- gaseous RuCl2Br, name: bromodichlororuthenium: B2GP-PLYP-D3(BJ)//ωB97X-D3(BJ) electronic energy of the sextet relative to the quartet 0.39 eV, electronic energy of the doublet relative to the quartet 0.49 eV
- gaseous Mo(NtBu)⁻, quartet, anion of: (tert-butylimido)molybdenum: ωB97M-V//ωB97X-D3(BJ) electronic energy of the sextet relative to the quartet 0.36 eV